CuCF6 (C2/m, no. 12)
functional: r²SCAN+rVV10
largest atom-resolved magnetic moment: 0.75 μ_B
μ_0M: 0.00 T
E(lowest non-FM order) − E(FM): -2 meV per magnetic atom

NiMoO3 (Cmcm, no. 63)
functional: r²SCAN+U
largest atom-resolved magnetic moment: 1.67 μ_B
μ_0M: 0.00 T
E(lowest non-FM order) − E(FM): -103 meV per magnetic atom

YMnGeO5 (C2/c, no. 15)
functional: DFT-r2SCAN
largest atom-resolved magnetic moment: 3.17 μ_B
μ_0M: 0.00 T
E(lowest non-FM order) − E(FM): -6 meV per magnetic atom

LuMn4Si3 (Cmcm)
functional: DFT-r2SCAN
remark: the magnetic order is undecided
largest atom-resolved magnetic moment: 2.99 μ_B
μ_0M: 1.06 T
spin polarization ratio at the Fermi energy (absolute value): 11 %
E(lowest non-FM order) − E(FM): 3 meV per magnetic atom

Co3AsP (Pnma, no. 62)
functional: r²SCAN+rVV10
largest atom-resolved magnetic moment: 1.26 μ_B
μ_0M: 0.00 T
spin polarization ratio at the Fermi energy (absolute value): 0.00 %
E(lowest non-FM order) − E(FM): -18 meV per magnetic atom

Fe2GeO5 (P-1, no. 2)
functional: DFT-HSE06
largest atom-resolved magnetic moment: 4.04 μ_B
μ_0M: 0.00 T
E(lowest non-FM order) − E(FM): -38 meV per magnetic atom

La2Fe2GeSi3 (Amm2)
functional: DFT-r2SCAN
remark: the magnetic order is undecided
largest atom-resolved magnetic moment: 2.78 μ_B
μ_0M: 0.41 T
spin polarization ratio at the Fermi energy (absolute value): 26 %
E(lowest non-FM order) − E(FM): 0.7 meV per magnetic atom

CuIn2GeO6 (C2/m, no. 12)
functional: DFT-r2SCAN
largest atom-resolved magnetic moment: 0.66 μ_B
μ_0M: 0.00 T
E(lowest non-FM order) − E(FM): -8 meV per magnetic atom

DyNiPtO4 (P2_1/c, no. 14)
functional: r²SCAN+U
remark: 4f moments left out; the magnetic order is undecided
largest atom-resolved magnetic moment: 1.53 μ_B
μ_0M: 0.22 T
spin polarization ratio at the Fermi energy (absolute value): 88 %

ZrTiVO6 (Pna2_1, no. 33)
functional: r²SCAN+U
remark: the magnetic order is undecided
largest atom-resolved magnetic moment: 0.78 μ_B
μ_0M: 0.12 T
E(lowest non-FM order) − E(FM): 1 meV per magnetic atom

NaLiMn2As2 (P4/nmm, no. 129)
functional: DFT-r2SCAN
largest atom-resolved magnetic moment: 3.88 μ_B
μ_0M: 0.00 T
E(lowest non-FM order) − E(FM): -481 meV per magnetic atom

Li2FeF4 (C2/m, no. 12)
functional: r²SCAN+U
remark: the magnetic order is undecided
largest atom-resolved magnetic moment: 3.42 μ_B
μ_0M: 0.62 T
E(lowest non-FM order) − E(FM): 0.0 meV per magnetic atom

CoRu2S6 (P63/mcm)
functional: r²SCAN+rVV10
largest atom-resolved magnetic moment: 1.97 μ_B
μ_0M: 0.00 T
spin polarization ratio at the Fermi energy (absolute value): 0.00 %

Bi2CuO4 (P4/ncc)
functional: r²SCAN+U
largest atom-resolved magnetic moment: 0.65 μ_B
μ_0M: 0.00 T
E(lowest non-FM order) − E(FM): -7 meV per magnetic atom
lab value: ordered moment 0.63 μB (for Cu, very low temperature)

Ta2MoO7 (Pnna)
functional: r²SCAN+U+rVV10
remark: the magnetic order is undecided
largest atom-resolved magnetic moment: 1.13 μ_B
μ_0M: 0.20 T
E(lowest non-FM order) − E(FM): 0.0 meV per magnetic atom

PaMn2Al2 (I4/mmm, no. 139)
functional: DFT-r2SCAN
largest atom-resolved magnetic moment: 3.58 μ_B
μ_0M: 0.00 T
spin polarization ratio at the Fermi energy (absolute value): 0.00 %
E(lowest non-FM order) − E(FM): -109 meV per magnetic atom